| Formula | Symmetry | Theory | Magnetic moment [μ_B/atom] |
|---|---|---|---|
| rhombohedral AgFe(CO3)2 | R-3, rhombohedral | r2SCANh | 0.00 |
| monoclinic Na3NiO3 | Cc, monoclinic | r²SCAN | 0.00 |
| cubic Cs2NaCuCl6 | Fm-3m, cubic | r²SCAN | 0.00 |
| cubic Sr4Fe3SnO12 | Im-3, cubic | PBE | 0.60 |
| LiSrAs | P-6m2 | r2SCAN+rVV10 | 0.00 |
| monoclinic AcSn2IBr6 | P2_1/m, monoclinic | r2SCAN+rVV10 | 0.00 |
| KTl2PdBr5 | P4/mmm | r2SCAN+rVV10 | 0.00 |
| tetragonal YFe8Ni4 | I4/mmm, tetragonal | r²SCAN | 1.91 |